Simulation summary

- (100)-oriented Si0.5Ge0.5 in the 2×1 dimer reconstruction with one chemisorbed Cl at every dimer atom, reacted RuO4 (split into O2Ru (on Ge and Si), O (on Ge and Si) and O (on Si)), adsorbed at a surface density of 0.82 × 10¹⁴ per cm²: r²SCAN on r²SCAN+rVV10 geometries (remark: one random arrangement of the alloy; other products may be lower) shift of the vacuum level by the adsorbate (relative to the adsorbate-free surface) 0.11 eV